Computed values

Task: estimate the RPBE on r2SCAN+rVV10 geometries result for a short-circuited TiN(111)/Al0.67Sc0.33N(0001)/TiN(111) capacitor with a wurtzite film and Ti-terminated electrodes (8 cation planes thick, ordered alloy with zigzag chains of the rarer cation, rock-salt TiN strained to fit the film, abrupt single-domain model, with Nb in place of the metal of the electrode's first plane at its top interface, polarized toward the top interface) (remark: not checked against measurements; the electrode is strained by up to 5.6%).
Answer: top-interface electron barrier change from the unmodified interface -0.12 eV

Q: What does LDA on r2SCAN+rVV10 geometries give for the TiN/o-Hf0.5Zr0.5O2/TiN stack in short circuit ((001)-oriented Pca2_1 film, Ti-terminated (111) electrodes) (8 cation planes thick, ordered alloy, rock-salt TiN strained to fit the film, abrupt single-domain model, polarization counted from cubic fluorite, with Mo in place of the metal of the electrode's first plane at its top interface, polarized away from the top interface) (remark: not checked against measurements; the film became distorted at an interface; the reference film became distorted at an interface)?
A: The top-interface electron barrier change from the unmodified interface is 0.34 eV.

Task: estimate the PBEsol on r2SCAN+rVV10 geometries result for a short-circuited Pt(111)/wurtzite Al0.67Sc0.33N(0001)/Pt(111) capacitor (8 cation planes thick, ordered alloy with zigzag chains of the rarer cation, fcc Pt strained to fit the film, abrupt single-domain model, with Ru in place of the metal of the electrode's first plane at its top interface, polarized toward the top interface) (remark: not checked against measurements).
Answer: top-interface electron barrier change from the unmodified interface -0.36 eV

Task: estimate the TASK on r2SCAN+rVV10 geometries result for a shorted capacitor of polar (Pca21) Hf0.5Zr0.5O2 (001) between W(110) electrodes (8 cation planes thick, ordered alloy, bcc W strained to fit the film, abrupt single-domain model, polarization counted from cubic fluorite, with Mo in place of the metal of the electrode's first plane at its top interface, polarized toward the top interface) (remark: not checked against measurements).
Answer: top-interface electron barrier change from the unmodified interface -0.47 eV